{"compound": "orthorhombic SrLaAgTe2Se", "space_group": "Cmcm", "method": "r²SCAN+rVV10", "electron density-of-states effective mass [m_0]": 0.74, "effective density of states in the conduction band at room temperature [per cm³]": 1.6e+19, "CB1–CB2 separation [eV]": 0.20, "hole effective mass [m_0]": 0.74, "mh* (DOS) [m_0]": 0.69, "hole effective density of states (Nv) at room temperature [per cm³]": 1.4e+19}
{"compound": "cubic WFe4Pt", "space_group": "F-43m", "method": "DFT (r2SCAN)", "400–700 nm absorption cross section per volume of a sphere in water in the small-particle limit [μm²/μm³]": 11, "700–1350 nm absorption cross section per volume of a sphere in water in the small-particle limit [μm²/μm³]": 3.7}
{"compound": "Mg2ZrRh3", "space_group": "P-3m1", "method": "DFT (r2SCAN)", "modulus of the zirconium nuclear quadrupole coupling e²Qq/h [MHz]": 12.5, "highest Zr NQR frequency [MHz]": 3.75}
{"compound": "trigonal Nb3Se4S2", "space_group": "P3m1", "method": "r²SCAN+rVV10", "Nb 4d PDOS at EF (states/eV/Nb atom)": 0.83, "Se 4p PDOS at EF (states/eV/Se atom)": 0.077, "S 3p PDOS at EF (states/eV/S atom)": 0.17}
{"compound": "monoclinic Na2CeCdO4", "space_group": "P2/m", "method": "DFT (r2SCAN)", "b-axis electron effective mass [m_0]": 9.5}
{"compound": "monoclinic Ca2Mg3Ga2", "space_group": "C2/m", "method": "DFT (r2SCAN)", "Drude plasma energy ħΩ_p [eV]": 4.34, "root-mean-square Fermi velocity [×10⁵ m/s]": 6.38, "electrical resistivity times electron MFP [×10⁻¹⁶ Ω m²]": 17.8, "smallest principal plasma frequency [eV]": 2.68, "max. plasma freq. [eV]": 5.18, "ρλ product along the best axis [×10⁻¹⁶ Ω m²]": 14.1}
{"compound": "orthorhombic YRhIn", "space_group": "Pnma", "method": "DFT (r2SCAN)", "enthalpy of formation [eV atom⁻¹]": -0.84}
{"compound": "EuCu2Si2", "space_group": "I4/mmm", "method": "DFT (r2SCAN)", "net magnetic moment μ [μB per atom]": 0.00}